## In_Sc in Al3Sc(111) (Al/Sc-terminated, site depth 0.2 Å), off-site relaxation of In
BEEF-vdW on rescaled rev-vdW-DF2 geometries results
remark: the same calculation in rev-vdW-DF2 missed its lab check on pure metals
E_subst for In replacing Sc, with μ(In) = E(InH3, gas) − (3/2)E(H2, gas) and μ(Sc) = E(solid Sc) per atom: -0.57 eV
segregation energy relative to the equivalent site 4.9 Å below the surface (negative if this site is favored): -2.08 eV